Relaxed structures from a DFT study of an ordered monolayer of the phosphonic acid C6H2F5O3P (R-PO(OH)2 → RPO3H* + H*, R = pentafluorophenyl, H* on a surface anion) on bare monoclinic WO3(001)

They can include metastable forms, forms that only their symmetry keeps from distorting, and reference structures, such as a clean host or a free molecule. Many lattices were held, and may come from another functional. Learned potentials proposed many of the starting structures, and made any amorphous part.

A slab (12 C, 10 F, 4 H, 54 O, 2 P and 16 W atoms), relaxed in rev-vdW-DF2 with the first 32 atoms held:
98
Lattice="5.1873 5.2081 0 -5.2289 5.2081 0 0 0 42" pbc="T T F"
O -1.098 1.441 1.007
O -0.805 6.32 1
O -2.29 4.812 2.746
O 2.88 4.854 2.699
W -1.08 6.256 2.661
W 4.048 6.331 2.661
O -4.856 5.127 2.781
O -2.564 7.489 2.782
O 0.109 2.528 3.24
O 0.368 5.108 3.168
O 2.628 7.508 3.171
O 0.051 7.768 3.194
W 1.564 3.659 3.407
W -3.744 3.763 3.408
O 4.067 5.947 4.964
O -1.424 6.228 4.975
O 1.916 3.687 5.095
O -3.694 4.072 5.104
W -1.072 1.102 6.664
O 0.459 2.131 6.727
O -2.209 2.538 6.728
O 0.05 4.708 6.725
W -1.014 6.202 6.665
O 0.395 7.387 6.666
O 2.626 5.152 7.223
O -2.19 7.699 7.233
O -0.018 9.959 7.222
W 1.601 3.622 7.293
W -3.709 3.694 7.293
O -2.533 5.107 7.284
O -0.984 1.367 8.868
O -0.675 6.237 8.857
O 1.215 3.56 9.014
O 1.496 8.468 9.003
O -2.024 4.6 10.639
O 3.148 4.635 10.552
W -0.975 6.145 10.604
W 4.177 6.185 10.601
O -4.633 5.15 10.686
O -2.544 7.228 10.693
O 0.591 5.149 11.058
O 2.651 7.232 11.07
O 0.017 7.75 11.123
O 0.082 2.503 11.199
W 1.618 3.547 11.15
W 1.564 8.797 11.151
O 4.178 5.847 12.784
O -1.206 6.04 12.807
O 1.987 3.611 12.879
O -3.502 3.867 12.893
W -0.892 0.933 14.532
O 0.703 1.914 14.539
O 0.669 7.14 14.527
O -1.944 2.477 14.635
W -0.877 6.079 14.551
O 0.14 4.496 14.687
O -1.917 7.666 14.911
O 0.081 9.738 14.929
W -3.539 3.528 15.045
W 1.749 3.479 15.04
O 2.733 5.079 15.034
O -2.454 5.058 15.071
O -0.715 1.168 16.739
O 1.52 3.334 16.799
O -0.605 6.206 16.753
O 1.634 8.437 16.798
H 0.251 3.703 17.528
H 1.973 7.149 17.524
H 2.817 3.8 17.569
H -3.106 4.51 17.616
O 3.673 4.224 17.914
P -1.143 5.418 17.93
P 3.698 5.782 17.898
O -0.644 3.943 17.97
O -2.698 5.354 18.006
O 2.213 6.254 17.964
F 0.599 9.405 19.44
C -0.723 0.959 19.496
C -0.733 6.186 19.52
F -2.69 7.566 19.465
F -2.15 2.846 19.897
F 1.151 4.751 19.91
C -4.975 5.333 20.06
C -1.562 7.163 20.089
C -1.127 2.052 20.277
C 0.359 5.773 20.297
C -4.383 5.603 21.289
C -1.295 7.74 21.326
C -0.537 2.349 21.504
C 0.657 6.352 21.528
F 3.118 3.481 21.829
F -3.431 4.784 21.784
C 0.458 1.52 22.012
C -0.171 7.342 22.047
F -0.937 3.427 22.21
F 1.735 5.946 22.229
F 1.028 1.79 23.196
F 0.1 7.9 23.236

A slab (12 C, 10 F, 4 H, 54 O, 2 P and 16 W atoms), relaxed in rev-vdW-DF2 with the first 32 atoms held:
98
Lattice="5.1873 5.2081 0 -5.2289 5.2081 0 0 0 42" pbc="T T F"
O -1.098 1.441 1.007
O -0.805 6.32 1
O -2.29 4.812 2.746
O 2.88 4.854 2.699
W -1.08 6.256 2.661
W 4.048 6.331 2.661
O -4.856 5.127 2.781
O -2.564 7.489 2.782
O 0.109 2.528 3.24
O 0.368 5.108 3.168
O 2.628 7.508 3.171
O 0.051 7.768 3.194
W 1.564 3.659 3.407
W -3.744 3.763 3.408
O 4.067 5.947 4.964
O -1.424 6.228 4.975
O 1.916 3.687 5.095
O -3.694 4.072 5.104
W -1.072 1.102 6.664
O 0.459 2.131 6.727
O -2.209 2.538 6.728
O 0.05 4.708 6.725
W -1.014 6.202 6.665
O 0.395 7.387 6.666
O 2.626 5.152 7.223
O -2.19 7.699 7.233
O -0.018 9.959 7.222
W 1.601 3.622 7.293
W -3.709 3.694 7.293
O -2.533 5.107 7.284
O -0.984 1.367 8.868
O -0.675 6.237 8.857
O 1.211 3.567 9.014
O 1.496 8.463 9.002
O -2.026 4.596 10.626
O 3.147 4.636 10.557
W -1.006 6.16 10.599
W 4.206 6.168 10.597
O -4.628 5.14 10.681
O -2.553 7.236 10.678
O 0.58 5.156 11.069
O 2.657 7.221 11.075
O 0.017 7.749 11.127
O 0.08 2.502 11.196
W 1.6 3.575 11.152
W 1.583 8.765 11.152
O 4.182 5.849 12.79
O -1.236 6.039 12.792
O 1.982 3.612 12.878
O -3.477 3.863 12.889
W -0.86 0.898 14.54
O 0.705 1.911 14.545
W -0.893 6.103 14.534
O 0.663 7.137 14.489
O -1.93 2.459 14.68
O 0.133 4.509 14.675
O -1.939 7.662 14.892
O 0.09 9.712 14.901
W -3.501 3.497 15.039
W 1.722 3.506 15.042
O 2.733 5.076 15.04
O -2.446 5.046 15.082
O -0.686 1.113 16.746
O -0.6 6.237 16.736
O 1.532 3.326 16.803
O 1.578 8.441 16.796
H -3.163 7.209 17.481
H 0.251 8.971 17.484
H -2.389 3.768 17.581
H 2.052 4.543 17.612
P 4.036 5.467 17.908
P -1.461 5.757 17.887
O -2.927 6.299 17.87
O -0.656 9.207 17.877
O -1.567 4.211 17.989
O 2.493 5.354 18.045
C -0.709 0.994 19.504
F 0.616 4.196 19.499
C -0.728 6.179 19.492
F 2.504 7.558 19.514
F -4.028 4.786 19.828
F -2.142 8.089 19.831
C -1.538 1.953 20.106
C 0.23 5.347 20.089
C -1.131 7.292 20.243
C 0.404 0.585 20.251
C -1.251 2.516 21.344
C 0.805 5.635 21.323
C 0.719 1.146 21.487
C -0.558 7.609 21.473
F 1.743 4.818 21.847
F -2.063 3.455 21.871
C -0.111 2.117 22.038
C 0.417 6.779 22.017
F -0.958 8.706 22.148
F -3.415 5.947 22.161
F 0.175 2.656 23.233
F 0.969 7.067 23.205

A slab (6 C, 5 F, 2 H, 51 O, 1 P and 16 W atoms), relaxed in rev-vdW-DF2 with the first 32 atoms held:
81
Lattice="5.1873 5.2081 0 -5.2289 5.2081 0 0 0 42" pbc="T T F"
O -1.098 1.441 1.007
O -0.805 6.32 1
O -2.29 4.812 2.746
O 2.88 4.854 2.699
W -1.08 6.256 2.661
W 4.048 6.331 2.661
O -4.856 5.127 2.781
O -2.564 7.489 2.782
O 0.109 2.528 3.24
O 0.368 5.108 3.168
O 2.628 7.508 3.171
O 0.051 7.768 3.194
W 1.564 3.659 3.407
W -3.744 3.763 3.408
O 4.067 5.947 4.964
O -1.424 6.228 4.975
O 1.916 3.687 5.095
O -3.694 4.072 5.104
W -1.072 1.102 6.664
O 0.459 2.131 6.727
O -2.209 2.538 6.728
O 0.05 4.708 6.725
W -1.014 6.202 6.665
O 0.395 7.387 6.666
O 2.626 5.152 7.223
O -2.19 7.699 7.233
O -0.018 9.959 7.222
W 1.601 3.622 7.293
W -3.709 3.694 7.293
O -2.533 5.107 7.284
O -0.984 1.367 8.868
O -0.675 6.237 8.857
O 1.208 3.567 9.015
O 1.513 8.461 9.002
O 3.129 4.64 10.548
W 4.218 6.145 10.579
W -1.001 6.178 10.602
O -2.025 4.606 10.656
O -4.627 5.124 10.655
O -2.546 7.245 10.674
O 0.568 5.144 11.1
O 2.682 7.225 11.119
O 0.033 7.743 11.123
O 0.088 2.475 11.219
W 1.592 3.57 11.18
W 1.609 8.761 11.181
O 4.206 5.726 12.74
O -1.256 6.084 12.802
O 1.995 3.589 12.901
O -3.518 3.882 12.916
W -0.887 6.099 14.539
W 4.298 6.063 14.453
O 0.612 7.216 14.501
O 0.626 1.919 14.633
O 0.175 4.539 14.629
O -1.954 2.391 14.697
O -1.99 7.63 14.986
W -3.498 3.505 15.144
W 1.716 3.505 15.142
O -2.416 5.021 15.099
O 2.778 5.077 15.14
O 0.096 9.796 15.088
O -0.54 6.11 16.661
O 1.446 3.328 16.863
O 1.651 8.369 16.85
H -3.006 7.43 17.742
P -1.004 6.51 18.042
H 0.514 8.073 17.993
O -2.539 6.678 18.241
O -0.322 7.839 18.511
F 1.728 5.835 18.833
C -0.54 5.182 19.163
C 0.83 4.993 19.393
F -2.751 4.34 19.57
C -1.417 4.247 19.729
C 1.32 3.944 20.162
F 2.641 3.801 20.366
C -0.946 3.172 20.484
C 0.423 3.022 20.701
F -1.808 2.285 21.015
F 0.88 1.992 21.43

A slab (6 C, 5 F, 2 H, 51 O, 1 P and 16 W atoms), relaxed in rev-vdW-DF2 with the first 32 atoms held:
81
Lattice="5.1873 5.2081 0 -5.2289 5.2081 0 0 0 42" pbc="T T F"
O -1.098 1.441 1.007
O -0.805 6.32 1
O -2.29 4.812 2.746
O 2.88 4.854 2.699
W -1.08 6.256 2.661
W 4.048 6.331 2.661
O -4.856 5.127 2.781
O -2.564 7.489 2.782
O 0.109 2.528 3.24
O 0.368 5.108 3.168
O 2.628 7.508 3.171
O 0.051 7.768 3.194
W 1.564 3.659 3.407
W -3.744 3.763 3.408
O 4.067 5.947 4.964
O -1.424 6.228 4.975
O 1.916 3.687 5.095
O -3.694 4.072 5.104
W -1.072 1.102 6.664
O 0.459 2.131 6.727
O -2.209 2.538 6.728
O 0.05 4.708 6.725
W -1.014 6.202 6.665
O 0.395 7.387 6.666
O 2.626 5.152 7.223
O -2.19 7.699 7.233
O -0.018 9.959 7.222
W 1.601 3.622 7.293
W -3.709 3.694 7.293
O -2.533 5.107 7.284
O -0.984 1.367 8.868
O -0.675 6.237 8.857
O 1.212 3.567 9.015
O 1.51 8.477 9.006
O 3.131 4.643 10.556
W -0.979 6.172 10.606
W 4.19 6.168 10.584
O -2.028 4.614 10.683
O -4.637 5.141 10.684
O -2.546 7.24 10.679
O 0.575 5.143 11.099
O 2.666 7.236 11.096
O 0.024 7.751 11.109
O 0.08 2.488 11.215
W 1.605 3.55 11.181
W 1.588 8.79 11.184
O 4.174 5.783 12.748
O -1.234 6.12 12.82
O 2.001 3.57 12.904
O -3.545 3.849 12.928
W 4.264 6.089 14.467
O 0.163 4.528 14.591
W -0.904 6.068 14.562
O 0.606 7.198 14.619
O 0.615 1.92 14.663
O -1.971 2.412 14.761
O -1.989 7.623 15.037
W 1.72 3.488 15.147
O -2.456 5.029 15.058
O 2.756 5.084 15.115
O 0.063 9.807 15.083
W 1.638 8.721 15.176
O -0.593 6.013 16.702
O 1.391 3.43 16.857
O 1.662 8.525 16.913
H -2.973 4.585 17.825
H 0.383 3.93 17.98
P -1.053 5.596 18.08
O -2.595 5.415 18.263
O -0.385 4.265 18.552
F 1.673 6.231 18.926
C -0.594 6.908 19.219
C 0.775 7.081 19.471
F 2.426 2.554 19.6
C -1.472 7.844 19.782
C 1.261 8.121 20.255
F -2.606 3.046 20.479
C -1.003 8.907 20.556
C 0.364 9.045 20.792
F 3.363 4.587 21.085
F -4.371 4.856 21.538

A slab (6 C, 5 F, 2 H, 51 O, 1 P and 16 W atoms), relaxed in rev-vdW-DF2 with the first 32 atoms held:
81
Lattice="5.1873 5.2081 0 -5.2289 5.2081 0 0 0 42" pbc="T T F"
O -1.098 1.441 1.007
O -0.805 6.32 1
O -2.29 4.812 2.746
O 2.88 4.854 2.699
W -1.08 6.256 2.661
W 4.048 6.331 2.661
O -4.856 5.127 2.781
O -2.564 7.489 2.782
O 0.109 2.528 3.24
O 0.368 5.108 3.168
O 2.628 7.508 3.171
O 0.051 7.768 3.194
W 1.564 3.659 3.407
W -3.744 3.763 3.408
O 4.067 5.947 4.964
O -1.424 6.228 4.975
O 1.916 3.687 5.095
O -3.694 4.072 5.104
W -1.072 1.102 6.664
O 0.459 2.131 6.727
O -2.209 2.538 6.728
O 0.05 4.708 6.725
W -1.014 6.202 6.665
O 0.395 7.387 6.666
O 2.626 5.152 7.223
O -2.19 7.699 7.233
O -0.018 9.959 7.222
W 1.601 3.622 7.293
W -3.709 3.694 7.293
O -2.533 5.107 7.284
O -0.984 1.367 8.868
O -0.675 6.237 8.857
O 1.212 3.568 9.015
O 1.521 8.465 9.003
O 3.136 4.643 10.56
W 4.224 6.149 10.58
W -0.994 6.187 10.603
O -2.02 4.613 10.674
O -4.62 5.131 10.654
O -2.545 7.248 10.685
O 0.574 5.153 11.088
O 2.684 7.226 11.124
O 0.035 7.752 11.109
O 0.084 2.484 11.211
W -3.572 3.557 11.182
W 1.592 3.575 11.181
O 4.237 5.736 12.749
O -1.217 6.103 12.812
O 1.968 3.602 12.906
O -3.535 3.869 12.921
W 4.283 6.07 14.465
W -0.908 6.139 14.558
O 0.624 7.217 14.569
O 0.624 1.928 14.699
O -1.945 2.417 14.664
O 0.158 4.561 14.686
O -1.985 7.669 14.958
O -2.438 5.052 15.064
O 2.772 5.1 15.118
O 0.099 9.803 15.116
W -3.495 3.525 15.151
W 1.683 3.516 15.159
O -0.667 6.122 16.701
O 1.507 3.388 16.887
O 1.753 8.388 16.863
H 2.801 2.872 17.835
P -0.732 6.616 18.122
H 1.221 7.484 18.073
O -1.557 7.931 18.317
F -3.633 6.139 18.739
O 0.676 6.92 18.72
C -1.425 5.337 19.181
C -2.812 5.266 19.371
F 0.691 4.322 19.659
C -0.647 4.35 19.802
C -3.406 4.306 20.183
F 0.45 9.502 20.365
C -1.223 3.359 20.596
C -2.603 3.344 20.797
F -0.452 2.423 21.182
F 2.031 7.613 21.577
